According to PBEsol, Zn3TeS2 [I212121] (+2% biaxial strain in the (001) plane) has an E(ε) − E(0) of 5.345 meV atom⁻¹ and an average in-plane stress (σxx + σyy)/2 (tensile > 0) of 2.122 GPa.

At the LDA level, VTiAs [P4/nmm] shows a formation energy per atom of -0.5 eV per atom.

According to GAM, Ga2InP3 [I-4m2] (at 4 GPa) has a lowest zone-center optical phonon frequency (negative if imaginary) of 68.67 cm⁻¹.

At the PBEsol level, K4Fr2I4BrCl [Cm] shows an effective mass of electrons of 0.34 m_e.

According to HSE06, Zn2Cd2SeS3 [P1] has a computed Eg^dir of 2.188 eV.

According to r2SCAN, Bi2MgBa2 [Cmc21] has a harmonic average of the effective mass of holes over crystal directions of 0.259 m_e.

At the HSE06 level, Mo3As2P [P-62c] shows a formation energy per atom of -0.4 eV per atom.

According to SevenNet-0 (machine-learned potential), Ag4Cu4Ge [I4/mmm] has a Hill-averaged shear modulus GH of 19.44 GPa, an isotropic Young's modulus in the Voigt–Reuss–Hill (VRH) scheme of 54.93 GPa, a C11 of 139.2 GPa, a C12 of 85.01 GPa, a C13 of 94.00 GPa and a C33 of 124.5 GPa.

At the r2SCAN+SOC level, Y4PAsBi2 [P2/m] shows a density of states N(E) averaged over approximately EF ± 0.2 eV of 0.173 states/eV per atom.

At the MACE-MPA-0 (machine-learned potential) level, GaGe2Sb [I-42d] (at 6 GPa) shows an average volume per atom of 24 Å^3/atom.

At the PET-OMat-S (machine-learned potential) level, Bi2ZrCa [R-3m] (+2.4% uniaxial strain along [1-100], other dimensions held) shows a lowest zone-center optical phonon frequency (negative if imaginary) of 81.16 cm⁻¹.

According to HSE06, YRb3Br6 [R-3] has a computed Eg^dir of 5.647 eV.

At the LDA level, Cd2SSe [I41/amd] (+1.5% biaxial strain in the (001) plane, other dimensions held) shows a density of states N(E) averaged over approximately EF ± 0.2 eV of 0.284 states/eV per atom, an E(ε) − E(0) of 5.222 meV atom⁻¹ and an average in-plane stress (σxx + σyy)/2 (tensile > 0) of 2.587 GPa.

According to SG4, Zn6ZrHfY4 [C2/m] has a formation energy per atom of -0.3 eV per atom.

At the LDA level, ZnMgI3Br [P1] (remark: doubtful) shows a harmonic average of the effective mass of holes over crystal directions of 1.109 m_e.

At the Tersoff (force field) level, zinc-blende Si0.5Ge0.5 (+3.6% uniaxial strain along [001]) shows a lowest zone-center optical phonon frequency (negative if imaginary) of 421.2 cm⁻¹.